Computed values

At the hybrid DFT (HSE06) level, the point defect v(Ge) in Ge (M_tot = 1 μ_B at q = -3, M_tot = 0 μ_B at q = -4) (remark: such values missed their lab check) shows an emission FWHM at 0 K for hole capture in charge state -4 of 0.05 eV.
At the DFT (r2SCAN) level, a Zn atom (bonded to 3 O at 1.84 to 1.94 Å) in a-InGaZnO₄ cooled at a rate of 270 × 10¹² K/s (defect-free quenched configuration #2) (remark: such values missed their lab check; a learned potential made the glass) shows a C_Q(⁶⁷Zn) of 47.6 MHz and an EFG tensor asymmetry of 0.51.